formula	case	method	remark	solution energy per Ca, taking up rock-salt CaO and giving off monoclinic ZrO2 [eV per Ca]
m-ZrO2 (-111) slab in vacuum (P21/c, 6 cation layers)	bare, doped with 1 Ca for Zr and 1 O vacancy per 44 Å² cell, dopants in the second cation layer	one-shot HSE06 on r2SCAN+rVV10 orbitals and geometries	not checked against measurements; includes a move of the O vacancy to the surface	0.389